V2WMn2 [R-3m] / r²SCAN (remark: doubtful: a missing or small moment may come from starting with too little spin, or none) / density of states within about 0.2 eV of the Fermi energy 0.813 states/eV per atom
Hg3Zn5S5Se3 [P3m1], -0.5% biaxial strain in the (0001) plane / Stillinger-Weber (force field) / cell volume per atom 22.6 Å3/atom
double perovskite Ba2UZnO6 / r²SCAN (remark: doubtful) / harmonic mean of the directional hole effective masses 1.362 m0
Ba4Zr3O10 [I4/mmm], at 12 GPa / HSE / calculated Eg (direct) 4.953 eV
AlInBi4Se8 [P2/m], +2% [100] uniaxial strain / r²SCAN / unit-cell edge length a 7.725 angstrom / cell parameter along the b axis 3.845 angstrom / c lattice constant 13.06 angstrom / crystallographic density Dx 6.891 g cm⁻³ / average nearest-neighbor distance ⟨dNN⟩ 2.713 angstrom / shortest In–neighbor distance in the first coordination shell 2.754 angstrom
MgSn2As2 [R-3m] / r²SCAN / ΔEf -0.27 eV per atom
SrPdSb3 [I4mm] / r²SCAN / compression modulus 62 GPa
D019 WCo3 [P63/mmc], +0.8% (10-10) biaxial strain / r²SCAN (remark: doubtful) / strain energy 1.971 meV atom⁻¹ / average in-plane stress (tensile positive) 3.922 GPa